Ge2Si [#8], neutral V_Ge (site 4 of 8), supercell size: 72 atoms; DFT-r2SCAN; average displacement of first-nearest-neighbor atoms away from the defect site: -0.329 Å; maximum host-atom displacement: 0.384 Å
Sn3Pd4Sr2As [#115], Au_Pd (site 3 of 3), sublattice concentration 1/16; r²SCAN+rVV10 (remark: doubtful: it includes the strain energy of another functional's geometry); ΔE_sub: 0.46 eV
In2F3 [C2/m], (010) surface, 6.5 Å film; PET-MAD-S 1.6 (machine-learned potential); specific surface energy: 0.34 J m-2
Co5FeMn6(001) slab [#71], 11.9 Å thick film; DFT-r2SCAN (remark: doubtful); work function: 4.47 eV
Sc2S3 [#70], vanadium at the scandium position (site 1 of 2), sublattice concentration 1/16; DFT-r2SCAN; ΔE_sub: 2.78 eV
CsAuSe3 [C2/c], (001) surface, 14.1 Å film; PBEsol+D3(BJ) (remark: doubtful: it includes the strain energy of another functional's geometry); specific surface energy: 0.27 J m-2
Cu4AgPt2 [#160]; PET-MAD-S 1.6 (machine-learned potential); lowest optical phonon frequency at Γ (imaginary shown as negative): 37.30 cm-1
TiW3N4 [Imm2], (100) surface, 5.7 Å film; DFT-r2SCAN; density of electronic states g(E) within roughly 0.2 eV on either side of the Fermi level: 0.616 states/eV per atom
MgPd2Ga [P4/mmm], neutral Ga-on-Pd antisite, 32-atom cell, from the pure elements; DFT-HSE06 (remark: doubtful: it includes the strain energy of another functional's geometry); formation energy E_f: 1.53 eV
Al5P4Sb [#8], neutral P_i, 30-atom cell, chemical potentials of the pure elements; rev-vdW-DF2 (remark: doubtful: it includes the strain energy of another functional's geometry); formation energy E_f: 2.52 eV
MgZr2N3 [Pnma], (001) surface, 14.3 Å film; DFT-PBEsol; density of electronic states g(E) within roughly 0.2 eV on either side of the Fermi level: 0.209 states/eV per atom
Cu3YMg3, (0001)-oriented slab, ≈9-Å-thick layer, indices in the ordered crystal's lattice basis; DFT-HSE06; density of electronic states g(E) within roughly 0.2 eV on either side of the Fermi level: 0.477 states/eV per atom
TiLiSi2O6(001) slab [#15], 5.0 Å thick film; DFT-r2SCAN; largest local spin magnetic moment μ_spin: 0.136 μ_B
ZnCu2I4 [#121], neutral I_Cu, 35-atom cell, chemical potentials of the pure elements; r²SCAN+D3(BJ)-ATM; formation energy E_f: 1.26 eV
HfSc2PdCu2Zn3 [Amm2]; DFT-r2SCAN; density of electronic states g(E) within roughly 0.4 eV on either side of the Fermi level: 0.672 states/eV per atom
AlYO3 [#167], neutral V_Al, 40-atom cell, chemical potentials of the pure elements; DFT-PBEsol; formation energy E_f: 12.36 eV